Computed values

PET-OMat-S (machine-learned potential) predicts that Co2AlSi2 (space group P-3m1) ((0001) in-plane biaxial strain of +3%) has a lowest optical phonon at the zone centre (negative if imaginary) of 174.1 cm⁻¹.
DFT-r2SCAN predicts that AgAuSn2 (space group P4/mmm) (lattice fixed to that of AgInSn2) has a lowest optical phonon at the zone centre (negative if imaginary) of -39.87 cm⁻¹.
PET-OMat-S (machine-learned potential) predicts that MnGaGe (space group P4/nmm) (-3.6% biaxial strain in the (100) plane, other dimensions held) has a lowest optical phonon at the zone centre (negative if imaginary) of 87.33 cm⁻¹.
DFT-r2SCAN gives HfZrSi2O8 (space group I-4) a lowest optical phonon at the zone centre (negative if imaginary) of 172.6 cm⁻¹, a mean lattice thermal conductivity at 300 K of 14.13 W/(m K), a lattice thermal conductivity across the c axis at 300 K of 15.99 W/(m K), a lattice thermal conductivity along the c axis at 300 K of 10.41 W/(m K) and a mean lattice thermal conductivity at 300 K with a single isotope of each element of 14.28 W/(m K).